Computed values

Task: estimate the harmonic transition-state theory on optB88-vdW//rev-vdW-DF2 result for the reaction MoCp(CO)2* → Mo(CO)2* + (Cp)* on Mo(110) precovered with 11.4 O per nm² (periodic surface cell of 1.75 square nanometres) (remark: the same calculation in rev-vdW-DF2 missed its lab check on clean surfaces' barriers; the layer rearranges into a higher form than its reference, and a lower one may exist; the layer has a lower arrangement that the search missed; the barrier may be far too high, as the path may not begin at the reactant's lowest pose).
Answer: log10 of the backward rate constant in s⁻¹ (300 °C, per site at unit coverages) -4.3

Task: estimate the harmonic transition-state theory on r2SCAN+rVV10//rev-vdW-DF2 result for CH3C* dissociation into CH3* and C* on the Ni/Si-terminated NiSi(111) surface (remark: the same calculation in rev-vdW-DF2 missed its lab check on barriers; the surface itself rearranges).
Answer: log10 of the backward rate constant in s⁻¹ (300 °C, per site at unit coverages) -9.8

Task: estimate the harmonic transition-state theory on RPBE//rev-vdW-DF2 result for the reaction TiI4* + Si* → TiI3* + SiI* on Si/Ti-terminated C54-TiSi2(131) (axes a < b < c) (remark: the surface itself rearranges; close to its periodic image, so may depend on the cell's size).
Answer: log10 of the backward rate constant in s⁻¹ (300 °C, per site at unit coverages) 6.8

Task: estimate the harmonic transition-state theory on RPBE//rev-vdW-DF2 result for SiF2I2* → SiFI2* + F* on the Si-terminated CoSi2(111) surface (remark: the path may rise further; only an estimate, as no saddle converged).
Answer: log10 of the backward rate constant in s⁻¹ (300 °C, per site at unit coverages) -1.7 and log10 of the reaction probability per collision from the gas (300 °C) -18.2

Q: What does harmonic transition-state theory on rev-vdW-DF2 give for the reaction SiH2(CH3)2* → SiH(CH3)2* + H* on Ru(0001) (remark: this method missed its lab check on barriers; it probably has a faster way to split; no saddle was found on the path; a reactant or product has no intact minimum)?
A: The log10 of the backward rate constant in s⁻¹ (300 °C, per site at unit coverages) is 12.6.

Q: What does harmonic transition-state theory on rev-vdW-DF2 give for the splitting of surface-bound C2H2 into surface-bound CHC and H on the Al/Ni-terminated (110) face of NiAl already carrying 12.8 adsorbed aluminum atoms per square nanometer (periodic surface cell of 0.94 square nanometres) (remark: this method missed its lab check on clean surfaces' barriers; an adsorbed state may be short-lived; the barrier may be too high, as the path starts above the reactants' lowest state)?
A: The log10 of the backward rate constant in s⁻¹ (300 °C, per site at unit coverages) is 7.5.

Q: What does harmonic transition-state theory on optB88-vdW//rev-vdW-DF2 give for the reaction CO2* → CO* + O* on Si-terminated tetragonal MoSi2(112) precovered with 12.1 O per nm² (1.24 nm² cell) (remark: the same calculation in rev-vdW-DF2 missed its lab check on clean surfaces' barriers; the surface itself rearranges; the layer rearranges into a higher form than its reference, and a lower one may exist; the layer has a lower arrangement that the search missed; the barrier may be too high, as the path starts above the reactants' lowest state; may include a further rebuilding of the surface)?
A: The log10 of the backward rate constant in s⁻¹ (300 °C, per site at unit coverages) is 4.7.

Q: What does harmonic transition-state theory on r2SCAN+rVV10//rev-vdW-DF2 give for I transfer from adsorbed SiI3OC(CH3)(CHC(CH3)(O)) to the Si-terminated PtSi(011) surface (lattice constants b < a < c) to give SiI2OC(CH3)(CHC(CH3)(O))* and I* (remark: the same calculation in rev-vdW-DF2 missed its lab check on barriers; the barrier may be too low, as DFT didn't follow the whole path)?
A: The log10 of the backward rate constant in s⁻¹ (300 °C, per site at unit coverages) is -3.0 and the log10 of the reaction probability per collision from the gas (300 °C) is 0.0.

Task: estimate the harmonic transition-state theory on RPBE//rev-vdW-DF2 result for the reaction Al(C2H5)(acac)* → Al(acac)* + C2H5* on Al/Co-terminated CoAl(110) (acac: acetylacetonate).
Answer: log10 of the backward rate constant in s⁻¹ (300 °C, per site at unit coverages) 6.1

Task: estimate the harmonic transition-state theory on rev-vdW-DF2 result for the reaction H2O2* → 2 OH* on W(110) (remark: this method missed its lab check on barriers; no saddle, as the path falls straight to the products; a reactant or product has no intact minimum).
Answer: log10 of the backward rate constant in s⁻¹ (300 °C, per site at unit coverages) -18.0

Task: estimate the harmonic transition-state theory on r2SCAN+rVV10//rev-vdW-DF2 result for the reaction IrCp(CO)2* → IrCp(CO)* + CO* on Ir(211) (remark: the same calculation in rev-vdW-DF2 missed its lab check on barriers; it probably has a faster way to split).
Answer: log10 of the backward rate constant in s⁻¹ (300 °C, per site at unit coverages) 5.0 and log10 of the reaction probability per collision from the gas (300 °C) 0.0

Q: What does harmonic transition-state theory on RPBE//rev-vdW-DF2 give for *TiNI2 + *H → *TiNI + *HI on the mixed N/Ti-terminated TiN(100) surface (remark: a lower minimum than the products' lies just after the saddle; only an estimate, as no saddle converged)?
A: The log10 of the backward rate constant in s⁻¹ (300 °C, per site at unit coverages) is 12.5.

Task: estimate the harmonic transition-state theory on rev-vdW-DF2 result for the reaction Ti(CH3)Br3* → TiBr3* + CH3* on Al-terminated Al3Ti(110) (remark: this method missed its lab check on barriers; the program warned about an electronic state; a stray imaginary mode, so a lower structure may lie near; no saddle was found on the path).
Answer: log10 of the backward rate constant in s⁻¹ (300 °C, per site at unit coverages) 10.7

Q: What does harmonic transition-state theory on optB88-vdW//rev-vdW-DF2 give for Ta(HBr)(NH2)Br2(ads) → Ta(NH2)Br2(ads) + HBr(ads) on ε-TaN(10-11) (N termination) (remark: the same calculation in rev-vdW-DF2 missed its lab check on barriers; only an estimate, as no saddle converged)?
A: The log10 of the backward rate constant in s⁻¹ (300 °C, per site at unit coverages) is 7.7.

Task: estimate the harmonic transition-state theory on optB88-vdW//rev-vdW-DF2 result for the reaction Al(hfac)I2* → Al(hfac)I* + I* on Al-terminated θ-CuAl2(001) (hfac: hexafluoroacetylacetonate) (remark: the same calculation in rev-vdW-DF2 missed its lab check on barriers; an earlier saddle may be higher).
Answer: log10 of the backward rate constant in s⁻¹ (300 °C, per site at unit coverages) 10.7 and log10 of the reaction probability per collision from the gas (300 °C) 0.0

Q: What does harmonic transition-state theory on RPBE//rev-vdW-DF2 give for the surface reaction SiF4_ads → SiF3_ads + F_ads on CoSi(100), Co/Si termination (remark: DFT didn't follow the whole path)?
A: The log10 of the backward rate constant in s⁻¹ (300 °C, per site at unit coverages) is -1.8 and the log10 of the reaction probability per collision from the gas (300 °C) is -14.3.

Task: estimate the harmonic transition-state theory on r2SCAN+rVV10//rev-vdW-DF2 result for decomposition of adsorbed Al(CH2CHCH2)(C2H5)2 to adsorbed Al(CH2CHCH2)(C2H5) and adsorbed C2H5 on Al/Rh-terminated RhAl(110) (remark: the same calculation in rev-vdW-DF2 missed its lab check on barriers; a bond is so stretched that an adsorbate may be little more than its pieces).
Answer: log10 of the backward rate constant in s⁻¹ (300 °C, per site at unit coverages) 8.7

Task: estimate the harmonic transition-state theory on RPBE//rev-vdW-DF2 result for the reaction Al(CH3CH(CH2)CH3)2(CH3O)* → Al(CH3CH(CH2)CH3)2* + CH3O* on Al-terminated Al3Ta(110).
Answer: log10 of the backward rate constant in s⁻¹ (300 °C, per site at unit coverages) 9.5 and log10 of the reaction probability per collision from the gas (300 °C) -7.4

Task: estimate the harmonic transition-state theory on RPBE//rev-vdW-DF2 result for the reaction cyclo[CH(SiI2)CHCHCHCH]* → (Cp)* + SiI2* on Si-terminated TiSi(210) (axes b < c < a) (remark: a bond is so stretched that an adsorbate may be little more than its pieces; close to its periodic image, so may depend on the cell's size; the saddle is mainly another motion than the bond's breaking; further bonds break past the saddle).
Answer: log10 of the backward rate constant in s⁻¹ (300 °C, per site at unit coverages) 6.2

Task: estimate the harmonic transition-state theory on r2SCAN+rVV10//rev-vdW-DF2 result for the surface reaction Si2H6_ads + F_ads → SiH3SiH2_ads + HF_ads on Si-terminated TaSi2(10-12) (remark: the same calculation in rev-vdW-DF2 missed its lab check on barriers; a lower path, on which other bonds change too, may exist; a much lower path may exist).
Answer: log10 of the backward rate constant in s⁻¹ (300 °C, per site at unit coverages) 0.0

Task: estimate the harmonic transition-state theory on RPBE//rev-vdW-DF2 result for SiCl3N(CH3)2* → N(CH3)2* + SiCl3* on Si-terminated NiSi2(111) (remark: only an estimate, as no saddle converged; further bonds break past the saddle).
Answer: log10 of the backward rate constant in s⁻¹ (300 °C, per site at unit coverages) -5.5 and log10 of the reaction probability per collision from the gas (300 °C) -21.0

Task: estimate the harmonic transition-state theory on rev-vdW-DF2 result for the dissociation of adsorbed RuO(OH) into adsorbed RuO2 and adsorbed H on the Ru/Si-terminated (110) surface of CsCl-type RuSi (remark: this method missed its lab check on barriers; the surface itself rearranges).
Answer: log10 of the backward rate constant in s⁻¹ (300 °C, per site at unit coverages) 1.7

Task: estimate the harmonic transition-state theory on r2SCAN+rVV10//rev-vdW-DF2 result for SiH3SiH2* → SiH3* + SiH2* on Si-terminated IrSi(011) (b < a < c) (remark: the same calculation in rev-vdW-DF2 missed its lab check on barriers; further bonds break past the saddle).
Answer: log10 of the backward rate constant in s⁻¹ (300 °C, per site at unit coverages) -1.0

Q: What does harmonic transition-state theory on r2SCAN+rVV10//rev-vdW-DF2 give for the reaction Mo((CH3)3CNH2)((CH3)3CN)N* → Mo((CH3)3CN)N* + (CH3)3CNH2* on Mo/N-terminated β-Mo2N(001) (remark: the same calculation in rev-vdW-DF2 missed its lab check on barriers; the program warned about an electronic state)?
A: The log10 of the backward rate constant in s⁻¹ (300 °C, per site at unit coverages) is 3.7.